DFT results

hexagonal MnPtGa (P6₃/mmc) by r2SCAN meta-GGA → magnetisation μ₀M with spins free to rotate 0.94 T, EFM − E_min (minimum over collinear and non-collinear orders) 4 meV per magnetic atom
CaVO₂ (R3̄m) by r²SCAN+U → magnetisation μ₀M with spins free to rotate 0.00 T, EFM − E_min (minimum over collinear and non-collinear orders) 136 meV per magnetic atom
MnFe₃O₅ (Cmcm) by r²SCAN+U → magnetisation μ₀M with spins free to rotate 0.04 T, net magnetization per magnetic atom after relaxation of the spin directions 0.09 μ_B
MgMnN2 (R-3m) by r2SCAN meta-GGA → magnetisation μ₀M with spins free to rotate 0.00 T, EFM − E_min (minimum over collinear and non-collinear orders) 40 meV per magnetic atom
Cu₂NiSiO₅ (C2/m) by r²SCAN+U → magnetisation μ₀M with spins free to rotate 0.00 T, EFM − E_min (minimum over collinear and non-collinear orders) 6 meV per magnetic atom